Simulation summary

## a-InGaZnO4 surface at a coverage of 6.9 OH/nm², band of the rock of CH2 bonded to C and Zn (mixed with the rock of CH3 bonded to C; one mode per cell) at the reacting site before the step O-H* + O-ZnEt* → (O)2Zn* + C2H6 (earlier: ZnEt2 binds at O-H and loses Et as C2H6), 1.2 nm² cell
rev-vdW-DF2 results
remark: not checked against measurements; one small patch, and a learned potential made the glass
infrared intensity (per cell, field normal to the surface): 0.1 km/mol

## hexagonal La2O3 (P-3m1), N on O's site next to Si on La's site, charge +1, spin 1/2, on the O site with 6 La at a mean 2.73 Å, about Cs symmetry, nucleus: O with 4 La at 2.35 to 2.49 Å, 4.73 Å from the atom with the most spin
HSE results
remark: this charge is never the stable one
net p spin on the atom (in its PAW sphere): 0.016 electrons

## the reaction RhCl(CO)2* → Rh(CO)2* + Cl* on Rh(211) precovered with 7.5 O per nm², 1.07 nm² cell
harmonic transition-state theory on rev-vdW-DF2 results
remark: this method missed its lab check on clean surfaces' barriers; the barrier may be too high, as the path starts above the reactants' lowest state; the layer rearranges into a higher form than its reference, and a lower one may exist; may be too fast, as any rise to the separated fragments isn't counted
log10 of the reaction probability per collision from the gas (300 °C, if the layer doesn't block it): 0.0

## gas-phase reaction WH2Cl3 + H2 → WH3Cl2 + HCl
ωB97X-D3(BJ) results
W-H distance (new bond in the first product): 1.68 Å
W-H Mayer bond order (new bond in the first product): 0.91
Hirshfeld charge on the W in the first product: 0.41 e
H-Cl distance (new bond in the second product): 1.28 Å
H-Cl Mayer bond order (new bond in the second product): 0.99